First-principles data

With r2SCAN, we obtain for HfRu₄Ge₂ (P4₂/mnm) a calculated bandgap of 0.00 eV.

With r2SCAN, we obtain for PaNi5 (F-43m) a spin polarization P of the electric current (P < 0 for minority spin) of -40 %, a lowest plasma frequency ωp along any direction of 2.37 eV, a largest principal plasma frequency of 2.37 eV, a ρλ figure of merit of 17.2 10⁻¹⁶ Ω m², a minimum ρλ over the transport axes of 17.2 10⁻¹⁶ Ω m² and a ρλ along the worst axis of 17.2 10⁻¹⁶ Ω m².

Calculations on alpha-quartz-type iron(III) phosphate (P3₁21) with r2SCAN yield a shear elastic modulus of 18 GPa and an E of 44 GPa.

Calculations on CuZn₂GaTe₄ (Pc) with HSE06 yield a calculated smallest direct band-gap energy Eg,dir of 1.57 eV.

Calculations on silver metavanadate (Cmcm) with r2SCAN yield a magnetic moment per atom of 0.00 μB per atom.

Calculations on LiC₃₂O₄N₂H₃₃ (P1) with r2SCAN+D4 yield a formation energy from the elements of -0.14 eV/atom.

Calculations on a CuInTeS(010) slab (Cc) with r2SCAN+rVV10 yield an IP of 5.03 eV.

Calculations on Cs₈(NO₂)(N₃)₇ (Pmm2) with HSE06 yield a calculated band gap including spin-orbit coupling of 4.33 eV.

Calculations on Li₂TbYTe₄ (P2/m) with r2SCAN+rVV10 yield a K0 of 40 GPa.

With r2SCAN, we obtain for TiSi5N8 (P-6) a shear elastic modulus of 111 GPa and an E of 285 GPa.

Calculations on Ba₂MgZn₃As₄ (P4₂/mcm) with r2SCAN+rVV10 yield a magnetic moment per atom of 0.00 μB per atom.

Calculations on Mg₃CdZn₂As₄ (P4₂mc) (start: r²SCAN, carriers: electrons) with G0W0 from r2SCAN, with spin-orbit coupling where it matters, averaged at 300 K, over all directions yield an average electron effective mass me* from G0W0 of 0.09 m_0.

With r2SCAN, we obtain for Zr₉Ga₂C₆ (P2/m) a magnetic moment per atom of 0.00 μB per atom.

With r2SCAN, we obtain for a LiLaPd₆B(100) slab (P4/nmm) a specific surface energy of 1.45 J/m².

With r2SCAN+rVV10, we obtain for the neutral antimony vacancy in GeSbTe₃ (R3̄) a net moment change per monovacancy (ΔM_vac) of 0.00 Bohr magnetons.

Calculations on TiVO₄F·H₂O (P1) with r2SCAN+D4 yield a shear elastic modulus of 31 GPa and an E of 76 GPa.

With r2SCAN, we obtain for Ba3Ti14N21 (R3) a magnetic moment per atom of 0.00 μB per atom.

With PBEsol, we obtain for Mg₈Hf₃BiN₂ (P3̄m1) a formation energy from the elements of -0.52 eV/atom.

With HSE06, we obtain for Ca₃Al₂Ge₃O₁₂ (Ia3̄d) a calculated smallest direct band-gap energy Eg,dir of 5.68 eV. When it is measured, the optical gap is 6.0 eV (garnet, approximate, absorption edge near 210 nm, diffuse reflectance).

Calculations on Sc₂AlSiSe₄ (P3̄m1) with HSE06 yield a volume per atom of 25.9 Å^3/atom.

Calculations on Ac₂Mg₂O₅ (Ima2) with r2SCAN+U yield a formation energy from the elements of -3.35 eV/atom.

Calculations on a GdCuHg₁₀Se₄S₈(101) slab (P1) with r2SCAN yield a specific surface energy of 0.28 J/m².

Calculations on a Ca₄MgSn₅F₃₀(2̄11) slab (P1̄) (against: CdTe) with r2SCAN+rVV10 yield an E_vac − E_VBM (semilocal DFT) of 10.28 eV and an electron affinity (semilocal DFT) of 4.13 eV.

With r2SCAN+rVV10, we obtain for Na₂Ba₂HgPo₂Te (R3̄m) a formation energy from the elements of -1.31 eV/atom.

Calculations on Gd₂BiO₂ (I4/mmm) with r2SCAN yield a K0 of 73 GPa.

With r2SCAN+rVV10, we obtain for PrC₁₂Br₂ (Imma) a volume per atom of 14.7 Å^3/atom.

Calculations on Ni₃P₂ (I4/mmm) with r2SCAN yield a shear elastic modulus of 51 GPa and an E of 138 GPa.

With r2SCAN+rVV10, we obtain for the (110) surface of NaLiMgSiTe4 (Pc) a specific surface energy of 0.34 J/m².

Calculations on LaCdPTe (P3m1) with r2SCAN yield a ρ_calc of 5.59 g/cm3 and a crystal binding energy relative to isolated atoms of 3.80 eV/atom.

Calculations on Ti₃GeSiN₆ (P2₁/m) (spin polarisation off) with r2SCAN yield a volume per atom of 10.4 Å^3/atom.

Calculations on the (211) surface of zinc-blende CdSe (F-43m) with r2SCAN yield a specific surface energy of 0.50 J/m².

Calculations on Y₂MnV₂Si₃O₁₂ (I4₁/acd) with r2SCAN+U yield a magnetic moment per atom of 0.00 μB per atom.